Crystal	Symmetry	Case	Method	Result
Sr2AuSb	Fm-3m	temperature: 300	Boltzmann equation in PET-MAD, on a structure that the potential relaxed and DFT didn't	mean width of the phonons, as a share of their frequency, at 300 K by the Boltzmann equation in a learned potential 10.45 %
popovite (Cu$_5$O$_2$(AsO$_4$)$_2$)	-	temperature: 300	Boltzmann equation in PET-OMat, on a structure that the potential relaxed and DFT didn't	mean width of the phonons, as a share of their frequency, at 300 K by the Boltzmann equation in a learned potential 4.90 %; share of the lattice thermal conductivity that is tunnelling between modes at 300 K by the Boltzmann equation in a learned potential 18.07 %; share of the heat-carrying phonons' scattering that is by four-phonon collisions at 300 K by the Boltzmann equation in a learned potential 13.5 %; free path beyond which half of the heat is carried at 300 K by the Boltzmann equation in a learned potential 32.3 nm